Calculated properties

cristobalite-like GeSe2 (I-42d), interstitial Pt
functional: DD-RSH-CAM
remark: a lower state may be missing; spin-orbit coupling matters here, and is left out; less sure for a partly filled d or f shell; this method missed its lab check
transition level above valence band (+2/+1): 0.40 eV
transition level below conduction band (+2/+1): 2.45 eV
transition level above valence band (+1/0): 1.02 eV
transition level below conduction band (+1/0): 1.83 eV
transition level above valence band (0/-2): 2.16 eV
transition level below conduction band (0/-2): 0.69 eV

AlHCl2(a) → AlHCl(a) + Cl(a) on the Al-terminated (10-11) face of Ni2Al3
functional: rev-vdW-DF2
Al-Cl distance in the transition state (breaking bond): 3.14 Å
magnitude of the transition state's imaginary frequency (rigid slab): 44 cm-1
net Bader charge on the adsorbate in the transition state: -1.50 e
zero-point correction to the forward barrier: 0.00 eV

m-ZrO2, F_O center, 3-fold O site, q = +1, no phonon-carrier scattering, isotropic average
functional: HSE06 (partly with r²SCAN force constants) + T-matrix and Boltzmann transport
remark: the same calculation in r2SCAN missed its lab check on dopants that give free carriers; the defect's scattering is probably a little low; the host's anharmonic force constants fit less well than usual
threshold defect concentration (lowering the lattice thermal conductivity at 300 K by 10%): 3.5e+20 cm⁻³

Y_W–H_ad defect pair in a free-standing trigonal-prismatic (2H) WS2 monolayer
functional: rev-vdW-DF2
remark: the same atoms are lower as another defect; a lower bound, as the guest's own compounds aren't counted; not checked against measurements
formation energy when neutral (W-rich, with Y from hcp Y and H from H2 gas): 1.14 eV
formation energy when neutral (S-rich, with Y from hcp Y and H from H2 gas): -1.35 eV

sphalerite-type CdTe, H_i–V_Te center, most stable configuration of each charge state
functional: HSE06 hybrid DFT
remark: the pair may not be bound; a charge isn't stable at this strain; not checked against measurements
transition level above the valence band top at a hydrostatic volume change of -1.5% (+3/+1): -0.026 eV
transition level above the valence band top at -2% biaxial strain in the (001) plane in the most favourable orientation (+3/+1): -0.095 eV

amorphous In-Ga-Zn oxide (In:Ga:Zn = 1:1:2), O atom (bonded to 1 Ga and 2 Zn; to 1 In, 1 Ga and 2 Zn without the defect; 2.68 Å from the defect) at an O vacancy holding one H (charge +1; as H on metal; the missing O was bonded to 1 In and 2 Zn; nearest metals Zn at 1.9 Å, Zn at 1.9 Å, In at 2.8 Å, Ga at 3.2 Å and Ga at 3.4 Å)
functional: r2SCAN meta-GGA
remark: such values missed their lab check; a learned potential made the glass
quadrupole coupling C_Q of ¹⁷O: 3.69 MHz
field-gradient asymmetry η: 0.60

C (Fd-3m), substitutional Ti on the C site at the Lomer dislocation core, Burgers vector 1/2⟨110⟩, line along ⟨110⟩, glide plane (001), core structure: 5/7 ring, one defect per 10.1 Å of line
functional: HSE06 on r²SCAN geometries
remark: not checked against measurements; the crystal between the cell's cores is strongly sheared
most stable charge state (at the core, Fermi level at mid-gap): 0.00 e
most stable charge state (in the bulk, Fermi level at mid-gap): 0.00 e
transition level above the bulk valence band (0/-1, at the core): 2.97 eV
transition level above the bulk valence band (-1/-2, at the core): 4.00 eV
transition level above the bulk valence band (0/-1, in the bulk): 4.20 eV

amorphous-phase TiSi2O6, one N2 molecule, at one cell's bottleneck, in a ring of 2 Ti, 4 Si and 6 O atoms, centred 2.24 Å from the nearest atom of the undisturbed glass, closest contact N to O 2.55 Å
functional: r²SCAN+rVV10
remark: a learned potential made the glass; bonds of the glass change
length of the hop over the barrier: 7.2 Å
largest net move of an atom of the glass in the hop over the barrier: 0.1 Å
barrier of that single hop from its shallower side (at coarser settings): 1.18 eV
barrier of that single hop from its deeper side (at coarser settings): 1.20 eV

V_O near the interface of HfO2/SiO2 on Si0.75Ge0.25(001) pseudomorphically strained to Si, 0.3 Å into the Si0.75Ge0.25 from interface 1, the upper (001) face of Si0.75Ge0.25 against SiO2, total charge 0, reaction: Si-Si + H2S → Si-SH + H-Si
functional: r²SCAN+rVV10
remark: one path at one site in one model; an end point may not be fully relaxed; more than one step, with one saddle converged; not checked against measurements
energy of the transition state relative to the neutral site alone and H2S in the gas: 0.36 eV

added sulfur atom in amorphous WSi2, in one cell, at the highest saddle of the easiest endless path, with nearby atoms Si 2.11, Si 2.13, W 2.31 Å away
functional: r2SCAN meta-GGA
remark: a learned potential made the glass
Bader charge of S: -1.44 e
rough partial volume of S: 24.9 Å³
largest displacement of a host atom (one of Si): 1.20 Å

amorphous ternary oxide containing indium and zinc in a mole ratio of 1 to 3, O atom (of a hydroxyl; neighbours Zn at 2.01 Å (which has 4 O), In at 2.10 Å (5 O), In at 2.54 Å (6 O); H at 0.997 Å; 1.0 Å from the defect) at interstitial H (charge +1; as a hydroxyl; nearest metals Zn at 2.3 Å, Zn at 2.5 Å, In at 2.8 Å, In at 2.8 Å and In at 3.0 Å)
functional: LAK with a full core hole on r²SCAN geometries
remark: such values missed their lab check; a learned potential made the glass; includes a lasting rearrangement of the glass
shift of the onset of the O K-edge absorption (relative to the same atom without the defect): 1.54 eV
shift of the centroid of the O K-edge absorption (relative to the same atom without the defect): 1.30 eV

α-Ge, S_Ge–Bi_Ge center, at the measured lattice, charge 0, spin 1/2, about Cs symmetry, nucleus: Ge with 3 Ge at 2.44 to 2.47 Å and 1 S at 2.67 Å, with the most spin
functional: HSE06 hybrid DFT
remark: this charge is never the stable one; sensitive to the k-mesh
net spin on the atom (in its Voronoi cell): 0.356 electrons
net s spin on the atom (in its PAW sphere): 0.062 electrons
net p spin on the atom (in its PAW sphere): 0.147 electrons
net d spin on the atom (in its PAW sphere): 0.001 electrons